compound & system & functional & remark & segregation energy relative to a substitutional site in bulk Mo (negative = favorable segregation) [eV] \\
\hline
Ti at the Σ19 (116)[1$\bar{1}$0] STGB in bcc Mo & Mo-site substitution at the site of greatest compression, GB area per solute 0.61 nm² & r2SCAN meta-GGA & this method missed its lab check & 0.31 \\